| compound | symmetry | system | functional | closest scandium–phosphorus distance, charge state 0 [Å] | magnitude of the Sc displacement from its lattice site for defect charge 0 [Å] |
|---|---|---|---|---|---|
| tetragonal indium aluminum phosphide InAlP$_{2}$ | P-4m2, tetragonal | Sc$_{Al}$ center | DD-RSH-CAM | 2.53 | 0.01 |